{"formula": "a-SiO2 (4.1 OH/nm²)", "case": "band of the C-C stretch of CH bonded to two C and Ru (mixed with the bend of CH bonded to two C and Ru; 3 modes per cell) at the reacting site before the step O-H* + O-Ru(EtCp)* → (O)2Ru* + EtCpH (earlier: Ru(EtCp)(dmpd) binds at O-H and loses dmpd as Hdmpd; dmpd = 2,4-dimethylpentadienyl), 1.5 nm² cell", "xc": "r2SCAN+rVV10", "remark": "such values missed their lab check in r2SCAN+rVV10; one small patch, and a learned potential made the glass", "position of the band's lowest-lying mode in the harmonic approximation [cm-1]": 1383, "ω_harm (highest mode of the band) [cm-1]": 1409}
{"formula": "HfF4(100)", "case": "ligand transfer F* + SiCl4 → Cl* + SiFCl3, which hands Cl to a top Hf atom (originally bonded to 6 F; already with 2 Cl in place of as many F), 1.52 nm² cell", "xc": "r2SCAN+rVV10", "remark": "not checked against measurements", "E_ads of the reactant prior to reaction (more negative = stronger binding) [eV]": -0.38}
{"formula": "reaction NiCl2* + Si* → NiCl* + SiCl* on Ni-terminated δ-Ni2Si(100) (axes b < a < c) precovered with 13.4 Si per nm²", "case": "1.05 nm² cell", "xc": "harmonic transition-state theory on rev-vdW-DF2", "remark": "this method missed its lab check on clean surfaces' barriers; the surface itself rearranges; it may split as it lands; the barrier may be too low, as DFT didn't follow the whole path; may be too fast, as any rise to the separated fragments isn't counted", "log10(k_f/s⁻¹) at 200 °C, per site at unit coverages": 9.4, "log10(k_f/s⁻¹) at 300 °C, per site at unit coverages": 9.9, "log10(k_f/s⁻¹) at 400 °C, per site at unit coverages": 10.2}
{"formula": "cubic In2O3 (space group Ia-3) in which P replaces 3.12% of the In atoms (9.5×10²⁰ cm⁻³)", "case": "periodic array of neutral dopants, site beside 6 O, at the undoped r2SCAN lattice, site symmetry 2, no spin-orbit coupling", "xc": "TASK on r2SCAN geometries", "remark": "not checked against measurements", "electron–dopant scattering potential (rms matrix element × cell volume) for states 0.62 Å⁻¹ apart and 1.21 eV from the band edge [eV Å³]": 12}
{"formula": "amorphous In-Ga-Zn-O (In:Ga:Zn = 1:2:1)", "case": "O atom (neighbours Ga at 1.83 Å (which has 4 O), Zn at 1.97 Å (5 O), In at 2.05 Å (5 O); 3.6 Å from the defect) at an O vacancy (charge 0; the missing O was bonded to 2 Ga and 2 Zn; nearest metals Ga at 1.3 Å, Zn at 1.8 Å, Zn at 2.0 Å, Ga at 2.4 Å and Ga at 3.2 Å)", "xc": "LAK with a full core hole on r2SCAN geometries", "remark": "such values missed their lab check; a learned potential made the glass; includes a lasting rearrangement of the glass", "O K-edge XANES onset shift (same atom, with defect minus without) [eV]": -0.03, "O K-edge NEXAFS centroid shift referenced to the same atom without the defect [eV]": -0.03}
{"formula": "Mg diffusion along the Σ3 (112)[1-10] symmetric tilt grain boundary in fcc Al", "xc": "DFT-r2SCAN", "remark": "this method missed its lab check", "energy of Mg in the substitutional position above its ground-state configuration there [eV]": 0.00, "energy of the Mg_Al–V_Al pair relative to the most stable Mg state there [eV]": 0.50, "energy of the Mg interstitial/interstitialcy relative to the lowest-energy Mg configuration there [eV]": 0.81}
{"formula": "pristine Mo(110) after an uptake of 4.8 N atoms nm⁻²", "case": "recoil ejection of Mo from the surface, kick along the outward normal to the Mo atom, which has 10 Mo-Mo and 2 Mo-N bonds to the surface and lies 0.94 Å below the highest atom, 0.84 nm² cell at 0 K", "xc": "RPBE on r2SCAN geometries", "remark": "the same calculation in r2SCAN missed its lab check on differences between elements' cohesive energies", "rigid dissociation energy for loss of neutral Mo (no atoms relaxed) [eV]": 8.09}
{"formula": "reaction SiHCl3* → SiHCl2* + Cl* on Si-terminated CoSi2(111) precovered with 1.8 PF3 per nm²", "case": "1.12 nm² cell", "xc": "harmonic transition-state theory on RPBE//rev-vdW-DF2", "remark": "the reactant is unbound in this method, so this means little", "log10(k_1/s⁻¹), forward step, T = 200 °C": -3.5, "log10(k_1/s⁻¹), forward step, T = 300 °C": -0.7, "log10(k_1/s⁻¹), forward step, T = 400 °C": 1.2}
{"formula": "AlSb (F-43m) with Te on 3.12% of the Sb sites (5.4×10²⁰ cm⁻³)", "case": "periodic array of neutral dopants, at the undoped r2SCAN+rVV10 lattice, no spin-orbit coupling", "xc": "DFT-r2SCAN", "remark": "not checked against measurements", "free-electron density normalized to the dopant density (n/N_dop)": 1}
{"formula": "the reactant complex of the gas-phase protolysis MoO(NH2)Cl3 + NH3 → MoO(NH2)2Cl2 + HCl", "case": "singlet", "xc": "r2SCAN-D4//ωB97X-D3(BJ)", "remark": "not checked against measurements", "298 K enthalpy referenced to the isolated reactants [kJ/mol]": -83.2}
{"formula": "Fe 5-atom cluster supported on TiN(111) with a complete F layer occupying the next layer of N sites", "case": "lowest form found, unreacted with the surface", "xc": "RPBE", "remark": "the same calculation in r2SCAN+rVV10 missed its lab check; a larger cell may hold a lower, longer shape; rests on an intact structure that is metastable against reacting with the surface; an idealized termination", "cluster binding energy per atom vs. separated adatoms on the surface (positive = bound) [eV]": 1.79, "adatom detachment energy (one atom, final state an isolated adatom) [eV]": 2.82, "formation energy per atom relative to the bulk metal [eV]": 2.14, "per-atom atomisation energy of the adsorbed cluster into gas-phase atoms, leaving the clean slab [eV]": 2.14, "ΔE of fission into supported clusters of size 3 and 2 [eV]": 3.64}
{"formula": "aqueous [Ir(C3H4N2)(H2O)5]³⁺ ion", "case": "octahedral, singlet, ligand bound by 1 ring N, protonated at ring N; ligand, in any protonation state: pyrazole", "xc": "B3LYP-D4/C-PCM with 12 explicit outer waters", "avg. d(Ir–N_ring) [Å]": 2.013, "average Ir–OH₂ bond length [Å]": 2.072, "number of H-bonds donated to outer-shell waters": 10, "number of H-bonds accepted by the solute from the outer waters": 1}
{"formula": "monoclinic HfO2", "sg": "P21/c", "case": "Al on Hf's site next to La on Hf's site, charge -1, spin 1/2, about C1 symmetry, nucleus: Al with 6 O at 1.85 to 2.22 Å, part of the defect, 1.87 Å from the atom with the most spin", "xc": "DD-PBE0 on HSE06 geometries", "remark": "this charge is never the stable one; the isotropic part lacks core polarization", "²⁷Al Fermi contact coupling A_iso [MHz]": -11.8, "²⁷Al anisotropic hyperfine constant b (A∥ = a + 2b) [MHz]": 0.84}
{"formula": "rutile SnO2", "case": "defect pair of a substitutional indium impurity at the tin site and a substitutional nitrogen impurity at the oxygen site (In_Sn–N_O), in its lowest form at each charge", "xc": "DD-r2SCAN", "remark": "the pair may not be bound; not checked against measurements", "V_rel (q = -1, E_F = VBM) [Å^3]": 7.7, "relaxation volume in charge state -1 with the Fermi level at the conduction band minimum [Å^3]": -0.9}
{"formula": "amorphous In-Ga-Zn-O (In:Ga:Zn = 4:1:1)", "case": "O atom (bonded to 1 In, 1 Ga and 1 Zn at 1.80 to 2.15 Å), defect-free, quenched sample 6", "xc": "HSE06 on r2SCAN geometries", "remark": "such values missed their lab check; a learned potential made the glass", "C_Q(¹⁷O) [MHz]": 6.01}
{"formula": "AlMe2Cl adsorbed on bare diamond(100), with symmetric dimers (2×1)", "case": "coverage 0.99 per nm², intact", "xc": "r2SCAN+rVV10", "remark": "partly dissociated, with a bond stretched by over 18%; at best metastable, as a reacted form is lower in r2SCAN+rVV10", "surface deformation energy [eV]": 0.74, "adsorbate-surface interaction energy relative to the deformed fragments [eV]": -3.76}
{"formula": "TiSi2", "sg": "Cmcm", "case": "bound C–vacancy pair, with the vacancy on the Ti site,, C next to 3 Si and 2 Ti, including the vacancy's formation, C taken from diamond, removed Ti referred to the pure element", "xc": "DFT-r2SCAN", "remark": "not checked against measurements", "heat of solution without zero-point correction [eV]": 4.74}
{"formula": "gas-phase dissociative electron attachment e⁻ + CoF(iPr-amd) → CoF + iPr-amd⁻", "case": "iPr-amd: N,N'-diisopropylacetamidinato", "xc": "B2GP-PLYP-D3(BJ)//ωB97X-D3(BJ)", "remark": "not checked against measurements; a ground state's spin is unsure", "thermochemical onset at 0 K [eV]": 2.42}
{"formula": "O_i point defect near the interface of a-Al2O3 on a-InGaZn4O7", "case": "5.7 Å into the amorphous InGaZn4O7 from interface 1, bonded to 1 Ga + 2 Zn at charge +1, bonded to 3 Ga at charge -2", "xc": "DFT-r2SCAN", "remark": "one site in one model; the glass itself may hold the carrier; includes a wider rearrangement of the stack; the defect moves or rebonds away from this site; not converged with the cell's size; its depth differs with its charge; the same calculation in HSE06 missed its lab check", "defect level (0/-2) above E_V of a-InGaZn4O7 [eV]": 0.73}
{"formula": "amorphous Ga2O3", "case": "O atom (bonded to 3 Ga; 3.43 Å from the defect) at an O vacancy (charge 0; the missing O was bonded to 3 Ga; nearest metals Ga at 1.4 Å, Ga at 1.5 Å, Ga at 2.8 Å, Ga at 3.2 Å and Ga at 3.3 Å)", "xc": "DFT-r2SCAN", "remark": "not checked against measurements; a learned potential made the glass; with the core hole its sign may differ", "initial-state O 1s core-level shift (CLS) from the mean O binding energy in the defect-free film [eV]": 0.25, "change in the atom's initial-state O 1s binding energy on introducing the defect [eV]": -0.12}
{"formula": "non-crystalline Ga-Zn oxide of metal composition Ga:Zn = 1:2", "case": "Ga atom (neighbours O at 1.82, 1.82 and 1.88 Å; H at 1.58 Å; nearest metal Zn at 3.07 Å; 1.58 Å from the defect) at an O vacancy holding one H (charge 0; as H on metal; the missing O was bonded to 2 Ga and 1 Zn; nearest metals Ga at 1.7 Å, Ga at 2.0 Å, Zn at 2.1 Å, Zn at 2.5 Å and Zn at 3.4 Å)", "xc": "HSE06 on r2SCAN geometries", "remark": "not checked against measurements; a learned potential made the glass; this method's Ga and In couplings were 30 to 70% too small in two measured radicals; the isotropic part lacks core polarization; this form is never the stable one in HSE06", "⁶⁹Ga isotropic hyperfine coupling constant [MHz]": 297, "principal value of A(⁶⁹Ga) with the smallest magnitude [MHz]": 281, "gallium-69 principal hyperfine parameter A of intermediate magnitude [MHz]": 282, "⁶⁹Ga hyperfine tensor eigenvalue of greatest magnitude [MHz]": 327}
{"formula": "a shorted capacitor of polar (Pca21) Hf0.5Zr0.5O2 (001) between Ti-ended TiN(111) electrodes", "case": "8 cation planes thick, ordered alloy, rock-salt TiN strained to fit the film, abrupt single-domain model, polarization counted from cubic fluorite, with 1/2 O removed for each outermost cation at its top interface, polarized toward the top interface", "xc": "spin-polarized r2SCAN+rVV10 on geometries relaxed without spin", "remark": "the same calculation in HSE06 missed its lab check; the film became distorted at an interface", "n-type Schottky barrier with polarisation pointing away from the interface [eV]": 0.93, "electron barrier Φ_e at the interface with positive bound polarization charge [eV]": 0.45}
{"formula": "AlH2(N(CH3)3) adsorbed on Al/Ru-terminated RuAl(110)", "xc": "rev-vdW-DF2", "Bader net charge Q_ads [e]": 0.95, "work function change upon adsorption at one adsorbate per 1.01 nm² [eV]": -2.21, "highest harmonic wavenumber of the adsorbate [cm-1]": 3045}
{"formula": "polar orthorhombic (Pca21) ZrO2 with Tm on 6.25% of the cation sites and compensating vacancies on 1.56% of the O sites", "case": "stress-free, one quasi-random Zr30Tm2O63 cell, uniform polarization reversal with oxygen crossing the cation planes, through Pbcm", "xc": "r2SCAN+rVV10", "remark": "4f levels left out", "volume per cation at the transition state [Å^3]": 33.37, "theoretical band gap (at the transition state) [eV]": 3.53}